Computed values

tetragonal Pt5GaAs (#123), neutral gallium on the arsenic site (GaAs), 28-atom cell / DFT-HSE06 / electronic DOS in a window of about ±0.4 eV centered on the Fermi energy 0.263 states/eV per atom
VW2Si6 (I4/mmm) / rev-vdW-DF2 / electronic DOS in a window of about ±0.4 eV centered on the Fermi energy 0.260 states/eV per atom